DFT results

crystal, space group, method, remark, highest infrared-active longitudinal optical mode frequency [1/cm]
cubic SrIn2O4, No. 227, r2SCAN, -, 561
orthorhombic In3AsSe3, No. 31, r²SCAN and r²SCAN+rVV10, -, 251
monoclinic CaMoO4, No. 12, r2SCAN, has imaginary modes, 997
orthorhombic SiSe, No. 36, r²SCAN and r²SCAN+rVV10, -, 528
double perovskite LiBa2ReO6, No. 225, r2SCAN, -, 719
trigonal Pd3V2S8, No. 164, r²SCAN and r²SCAN+rVV10, -, 589
tetragonal ZnP2, -, r2SCAN, -, 481
NaCuO, I4/mmm, r2SCAN, -, 645
tetragonal Sr4SbPO, No. 107, r²SCAN and r²SCAN+rVV10, -, 379
tetragonal YScO2S, No. 99, r2SCAN, -, 652
Ba4La2RuSbO12, C2/m, r²SCAN and HSE06, -, 714
orthorhombic SrLaCuTe2Se, No. 63, r²SCAN and r²SCAN+rVV10, -, 200
trigonal ordered Mg0.2Zn0.8Se, No. 156, r2SCAN, -, 341
orthorhombic Cs2Te2, No. 55, r²SCAN and r²SCAN+rVV10, -, 99
Na2WO4, Fd-3m, r2SCAN, -, 905
monoclinic VP2O7, No. 4, r²SCAN+U and HSE06, -, 1266
orthorhombic SnMoO4, No. 65, r²SCAN+U and HSE06, -, 767
triclinic CuNiF5, No. 2, PBEsol+U, -, 672
hexagonal CaRuO3, No. 182, PBEsol+U, -, 674
KNa2CuO2, I4mm, r2SCAN, -, 712
Ba3ZrSn2O9, P-3m1, r2SCAN, -, 739
BaSrZnP2, Cmc21, r²SCAN and r²SCAN+rVV10, -, 298
tetragonal MgAl2SiN4, No. 121, r2SCAN, -, 964
Mg2InNbO6, R3, r2SCAN, -, 771
monoclinic La2(CN2)3, No. 12, r2SCAN, -, 2223
LaB2O4Cl, P-1, r2SCAN, -, 1565
rhombohedral Ca6N2Te3, No. 167, r²SCAN and r²SCAN+rVV10, -, 526
Ba3Hf2O7, I4/mmm, r2SCAN, -, 685
Ca3P6O6N8, P-3, r2SCAN, -, 1281
Mn3TeO8, P1, r²SCAN+U and HSE06, -, 785
Pr(SO4)Cl, P21/c, r2SCAN, -, 1287
CdCl2-type NiI2, R-3m, r²SCAN+U+rVV10 and HSE06, -, 189